Calculated properties

amorphous silicon nitride with excess silicon and 13 at.% incorporated H (SiN:H, simulated as Si52N56H16), one Ar atom, at one cell's bottleneck, in a ring of 6 Si and 4 N atoms, centred 1.83 Å from the nearest atom of the undisturbed glass, closest contact Ar to N 2.42 Å; transition-state theory on r2SCAN+rVV10 (remark: not checked against measurements; the glass is a bond-switching model; uncertain by an order of magnitude or more; a real film may be far more permeable); log10 of that cell's dilute-gas permeability in mol/(m s Pa) at 25 °C -98.6; log10 of that cell's dilute-gas permeability in mol/(m s Pa) at 200 °C -67.4; log10 of that cell's dilute-gas permeability in mol/(m s Pa) at 400 °C -51.6
amorphous GeS2, one N2 molecule; transition-state theory on r2SCAN on r2SCAN+rVV10 geometries (remark: not checked against measurements; a learned potential made the glass; uncertain by an order of magnitude or more; a real film may be far more permeable; in some cells the top is approximate, as no saddle converged, or one of the path's saddles is unconfirmed, so the barrier may be too low, or the energy may include a settling of the glass); dilute-gas permeability at 25 °C (log10 of the value in mol/(m s Pa), median of 5 cells) -27.7; dilute-gas permeability at 200 °C (log10 of the value in mol/(m s Pa), median of 5 cells) -22.9; dilute-gas permeability at 400 °C (log10 of the value in mol/(m s Pa), median of 5 cells) -20.4